At the DFT (r2SCAN) level, Er5Au2Sb in I4/mcm (remark: metallic, and in good metals electrons carry most of the heat) shows a B/G of 2.54, a v_l of 3.20 km/s, a speed of sound (transverse waves) of 1.62 km/s, an average sound velocity of 1.82 km/s, a Θ_D of 184 K and a glass limit of κ_lat of 0.41 W/m·K.

At the DFT (r2SCAN) level, orthorhombic Fe3MoV4 in No. 47 (remark: metallic, and in good metals electrons carry most of the heat) shows a B/G of 1.53, a v_l of 5.85 km/s, a speed of sound (transverse waves) of 3.46 km/s, an average sound velocity of 3.83 km/s, a Θ_D of 483 K and a glass limit of κ_lat of 1.3 W/m·K.

At the DFT (r2SCAN) level, monoclinic MgLa3C4 in No. 12 (remark: metallic, and in good metals electrons carry most of the heat) shows a B/G of 1.78, a v_l of 4.83 km/s, a speed of sound (transverse waves) of 2.74 km/s, an average sound velocity of 3.04 km/s, a Θ_D of 346 K and a glass limit of κ_lat of 0.84 W/m·K.

According to DFT (r2SCAN), orthorhombic Ca7Sr5 in No. 25 (remark: metallic, and in good metals electrons carry most of the heat) has a B/G of 2.15, a v_l of 3.39 km/s, a speed of sound (transverse waves) of 1.82 km/s, an average sound velocity of 2.03 km/s, a Θ_D of 166 K and a glass limit of κ_lat of 0.29 W/m·K.

According to DFT (r2SCAN), AgNbTeO6 in P-31c has a B/G of 3.59, a v_l of 4.36 km/s, a speed of sound (transverse waves) of 1.97 km/s, an average sound velocity of 2.22 km/s, a Θ_D of 276 K and a glass limit of κ_lat of 0.81 W/m·K.

At the DFT (r2SCAN) level, tetragonal SnGa2Ni9 in No. 123 (remark: metallic, and in good metals electrons carry most of the heat) shows a B/G of 2.19, a v_l of 5.79 km/s, a speed of sound (transverse waves) of 3.09 km/s, an average sound velocity of 3.45 km/s, a Θ_D of 454 K and a glass limit of κ_lat of 1.3 W/m·K.

At the DFT (r2SCAN) level, alpha-Zn2BaP2 shows a B/G of 1.61, a v_l of 4.88 km/s, a speed of sound (transverse waves) of 2.85 km/s, an average sound velocity of 3.16 km/s, a Θ_D of 340 K and a glass limit of κ_lat of 0.77 W/m·K.

At the r²SCAN+rVV10 level, monoclinic Sn4BiS7 in No. 8 (remark: metallic, and in good metals electrons carry most of the heat) shows a B/G of 2.18, a v_l of 3.45 km/s, a speed of sound (transverse waves) of 1.84 km/s, an average sound velocity of 2.05 km/s, a Θ_D of 211 K and a glass limit of κ_lat of 0.47 W/m·K.